Calculated properties

1. grain-boundary diffusion of Co along the Σ11 (113)[1-10] symmetric tilt boundary of fcc Ir: PBEsol (remark: the same calculation in r2SCAN missed its lab check) E_a along [1-10], with any defect formation energy included 3.08 eV, E_a along [33-2], with any defect formation energy included 4.13 eV, change in diffusion activation energy from bulk to boundary (direction of lowest activation energy) -1.28 eV, E_a,gb(min) − E_a,bulk + ΔE_seg -1.39 eV
2. nitrogen grain boundary diffusion in fcc rhodium at the Σ9 (221)[1-10] symmetric tilt GB: r²SCAN (remark: this method missed its lab check) E_a along [1-10], with any defect formation energy included 0.67 eV, E_a along [11-4], with any defect formation energy included 1.54 eV, change in diffusion activation energy from bulk to boundary (direction of lowest activation energy) -0.56 eV, E_a,gb(min) − E_a,bulk + ΔE_seg -1.65 eV
3. Cu diffusion along the coincidence interface of Ru(0001) with two sheets of graphene, supercell with 13:16 surface unit cells, rotation angle 13.9°, in-plane strains in graphene of -1% and -1%: rev-vdW-DF2 (remark: the same calculation in r2SCAN missed its lab check; an idealized interface) E_a along [2-1-10], with any defect formation energy included 3.09 eV, E_a along [01-10], with any defect formation energy included 3.09 eV, change in diffusion activation energy from bulk to boundary (direction of lowest activation energy) -1.66 eV, E_a,gb(min) − E_a,bulk + ΔE_seg -2.66 eV
4. S diffusion along the coincidence interface of Mo(110) with Ti-terminated TiN(111), matched at 14:13 surface cells, rotated by 0.8°, TiN strained by 0.2% and -2.7%: r²SCAN (remark: this method missed its lab check; an idealized interface) E_a along [-111], with any defect formation energy included 2.45 eV, E_a along [1-12], with any defect formation energy included 2.45 eV, change in diffusion activation energy from bulk to boundary (direction of lowest activation energy) -0.44 eV, E_a,gb(min) − E_a,bulk + ΔE_seg -1.91 eV
5. Cl diffusion along the Σ17 (410)[001] symmetric tilt grain boundary in fcc Cu: RPBE (remark: the same calculation in r2SCAN missed its lab check) E_a along [1-40], with any defect formation energy included 1.56 eV
6. Pd grain-boundary diffusion in the (11-22)[1-100] symmetric tilt GB of HCP Ru: PBEsol (remark: the same calculation in r2SCAN missed its lab check) E_a along [1-100], with any defect formation energy included 4.49 eV, E_a along [11-2-3], with any defect formation energy included 3.66 eV, change in diffusion activation energy from bulk to boundary (direction of lowest activation energy) -1.63 eV, E_a,gb(min) − E_a,bulk + ΔE_seg -1.86 eV